HSEsol predicts that Li2SrAs2 [C2/m] has a computed band gap of 0.36 eV.

r²SCAN+rVV10 gives monoclinic PaTiSe4 [P2/m, No. 10] a largest atomic magnetic moment of 0.66 μ_B, a μ_0M_s of 0.07 T and an energetic preference for ferromagnetism over the lowest-lying alternative ordering of 3 meV per magnetic atom.